Tersoff (force field) predicts that GeSi7 (Pm) (+2.4% uniaxial strain along [001]) (remark: without LO-TO splitting) has a top optical phonon of 525 cm-1. PBE+U gives CaMn2V2O7 (Cmc21) a net moment of 0.0 μB/atom. DFT (LDA) gives Ca2ZrSnO6 (Fm-3m) a calculated band gap of 4.0 eV. DFT-PBEsol gives SnGeC12 (R3m, No. 160) a density of 5.166 g/cm³, a mean distance to the nearest neighbour of 1.613 Å, a lattice constant a of 2.674 Å, a lattice constant c of 52.23 Å and a mean distance from the C site to its 4 nearest neighbours of 1.693 Å. DFT-PBEsol gives PtRhAl4 (P4/mmm, No. 123) (+4.5% uniaxial deformation along [100]) a lattice constant c of 5.501 Å, a density of 6.411 g/cm³, a mean distance to the nearest neighbour of 2.560 Å, a shortest distance from Pt to its first shell of neighbours of 2.553 Å, a longest distance from Pt to its first shell of neighbours of 2.751 Å and a mean transverse strain of -0.611 %. DFT-HSE06 predicts that CaMgZn4As4 (P2/m) (-1.2% biaxial strain in the (001) plane) has a calculated smallest direct gap of 1.105 eV. DFT-r2SCAN gives LiCdPtSn (F-43m, No. 216) a bulk modulus of 97 GPa. PET-MAD-S 1.6 (machine-learned potential) predicts that B20 CoSi (P2_13, No. 198) (+1.5% biaxial strain parallel to (111)) has a lowest optical phonon at the zone centre (negative if imaginary) of 174.3 cm⁻¹. DFT-PBE predicts that L12 NiPd3 (lattice fixed to that of Al3Ni) has an elastic constant C44 of 82.64 GPa, a largest spin moment on one atom of 0.811 μB, a Poisson's ratio (Hill average) of 0.351, a longitudinal speed of sound in a polycrystal of 4.814 km/s, a transverse speed of sound in a polycrystal of 2.306 km/s and an elastic Debye temperature of 318.8 K. PW91 gives beta-SiC a calculated band gap of 1.4 eV. As measured, it has a band gap of 2.39 eV (3C). PW91 gives beta-NiMn a net moment of 2.2 μB/atom. EAM (force field) predicts that Ni2AuAg (P2/m, No. 10) has a lowest optical phonon at the zone centre (negative if imaginary) of 45.91 cm⁻¹. DFT-PBEsol gives PtZnOSe (R3m, No. 160) an energy of formation of -0.4 eV/atom. DFT-PBE predicts that TaN (P6_3mc, No. 186) has a density of states within about 0.2 eV of the Fermi level of 0.213 states/eV per atom, a mean Fermi velocity of 2.889 10⁵ m/s and an energy relative to the P-62m structure of 406.5 meV/atom. DFT-PBEsol predicts that CdZnGeO4 (Imma, No. 74) has a volume of 11 Å³/atom. PBE+D3(BJ) gives Zn4S3Te (Cm, No. 8) (at a pressure of 6 GPa) a mean electron mass of 0.18 m_e.